{"formula": "rhombohedral TiTa(PO4)3", "sg": "R3c", "case": "n-type conduction", "xc": "HSE06 with spin–orbit coupling", "remark": "The electrons are so heavy that they may hop rather than move in bands, which the calculation assumes", "S (600 K, doping 1e+18 cm⁻³) [μV K⁻¹]": -802, "S (600 K, doping 1e+19 cm⁻³) [μV K⁻¹]": -603, "S (600 K, doping 1e+20 cm⁻³) [μV K⁻¹]": -405, "S (600 K, doping 1e+21 cm⁻³) [μV K⁻¹]": -204}